{"formula": "tetragonal ordered Cd0.5Zn0.5GeAs2", "sg": "I-4, #82", "xc": "SG4", "computed Eg [eV]": 0.00}
{"formula": "TbNbO4", "sg": "C2/c", "xc": "r²SCAN", "computed Eg [eV]": 1.09}
{"formula": "TiAuCuIn", "sg": "F-43m", "case": "(110) surface, 6.8 Å film", "xc": "HSE06", "computed Eg [eV]": 0.00}
{"formula": "hexagonal ordered Cs0.5Rb0.5YSe2", "sg": "P-6m2, #187", "case": "(11-20)-oriented surface, 6.3 Å thick", "xc": "HSE06", "computed Eg [eV]": 2.48}
{"formula": "tetragonal ordered Hf0.5Zr0.5Ag", "sg": "P4mm, #99", "case": "(110)-oriented surface, 7.3 Å thick", "xc": "r²SCAN", "computed Eg [eV]": 0.00}
{"formula": "monoclinic GeO2", "sg": "Cc, #9", "xc": "rSCAN", "computed Eg [eV]": 4.24, "lab value": "GeO2 (rutile, P42/mnm): band gap = 4.6 eV"}
{"formula": "BaScAu", "sg": "P4/nmm", "case": "(100) surface, 12.0 Å film", "xc": "HSE12s+SOC", "computed Eg [eV]": 0.00}
{"formula": "Mg3AgCu2", "sg": "P4/mmm", "case": "(110) surface, 4.4 Å film", "xc": "HSE06", "computed Eg [eV]": 0.00}
{"formula": "orthorhombic CoRh3Cu4Al8", "sg": "Imm2, #44", "xc": "TM", "computed Eg [eV]": 0.00}
{"formula": "PdSeI2", "sg": "P-1", "case": "(010) surface, 12.8 Å film", "xc": "HSE06", "computed Eg [eV]": 0.29}
{"formula": "Ag2AuIn", "sg": "Fm-3m", "xc": "HSE06", "computed Eg [eV]": 0.00}
{"formula": "Ni3GeSi", "sg": "P-6m2", "xc": "vdW-DF", "computed Eg [eV]": 0.00}
{"formula": "trigonal Ga3BN3P", "sg": "P3m1, #156", "case": "(11-20)-oriented surface, 4.8 Å thick", "xc": "HISS", "computed Eg [eV]": 2.48}
{"formula": "orthorhombic Ag3Cu7", "sg": "Pmmm, #47", "case": "(110)-oriented surface, 8.1 Å thick", "xc": "HSE06", "computed Eg [eV]": 0.00}
{"formula": "rhombohedral MoPd3", "sg": "R-3m, #166", "case": "(11-20)-oriented surface, 8.2 Å thick", "xc": "MS-B86bl", "computed Eg [eV]": 0.00}
{"formula": "cubic Ti3Ga", "sg": "Pm-3m, #221", "case": "(111)-oriented surface, 6.9 Å thick", "xc": "HSE06", "computed Eg [eV]": 0.00}
{"formula": "BaIn4Ge2", "sg": "P42/mnm", "case": "(001) surface, 6.7 Å film", "xc": "r²SCAN", "computed Eg [eV]": 0.00}
{"formula": "Pd2Bi", "sg": "P-62m", "case": "(10-10) surface, 13.3 Å film", "xc": "HSE06", "computed Eg [eV]": 0.00, "lab value": "bulk Pd2Bi (B8_1, P63/mmc): band gap = 0 eV (a metal, no gap)"}
{"formula": "AgCuO2", "sg": "P21/c", "xc": "rev-vdW-DF2", "computed Eg [eV]": 0.00}
{"formula": "tetragonal SrCo4Ge6", "sg": "I-42m, #121", "case": "(001)-oriented surface, 8.5 Å thick", "xc": "HSE06", "computed Eg [eV]": 0.21}
{"formula": "SrMnZrN3", "case": "slab cut parallel to the (110) plane, approximately 9 Å thick, indexed in the unit cell of the ordered structure", "xc": "HISS", "computed Eg [eV]": 1.62}
{"formula": "trigonal CaMgS2O8", "sg": "P-3m1, #164", "xc": "DD-r²SCANH", "computed Eg [eV]": 10.32}
{"formula": "monoclinic GeSi2O6", "sg": "C2/c, #15", "xc": "HISS", "computed Eg [eV]": 7.78}
{"formula": "monoclinic Tl2ZnSnS4", "sg": "C2, #5", "xc": "HSE06", "computed Eg [eV]": 2.75}